Computed values

DFT-PBEsol run on Ta3Mo (space group Immm) finished: DOS within ~0.2 eV of E_F = 0.926 states/eV per atom, ⟨v_F⟩ = 4.933 10⁵ m/s, direction-averaged Drude plasma frequency = 6.843 eV, mean ρ_0 × λ over crystal directions = 6.489 10⁻¹⁶ Ω m²
r2SCAN+rVV10 run on V4GeSn3 (space group P-43m) (remark: not the ground state) finished: DOS within ~0.2 eV of E_F = 2.040 states/eV per atom, electron spin polarization in an energy window around E_F = 29.67 %, maximum local spin moment = 2.393 Bohr magnetons
DFT-PBEsol run on Ca2Cu4SeO3 (space group Cm) finished: K_0 = 87 GPa
HSEsol run on CoPdCu2N (space group P4/mmm) finished: net magnetization = 0.40 μ_B/atom
DFT-PBEsol run on In6P2As3Sb (space group P-4m2) finished: atomic volume = 28.2 Å³/atom
DFT-PBEsol run on Nb2AlC (space group R-3m) finished: calculated bandgap = 0.00 eV [experimental value: Nb2AlC (MAX phase, P63/mmc): band gap 0 eV (a metal, no gap)]
DFT-PBEsol run on CoNiCuGa2 (space group P3m1) finished: heat of formation = -0.18 eV atom⁻¹
DFT-HSE06 run on Ir2PdGa (space group P4/mmm), in the unit cell of Ir2NiGa (remark: without LO-TO splitting) finished: highest-frequency Γ mode without LO–TO splitting = 292 cm⁻¹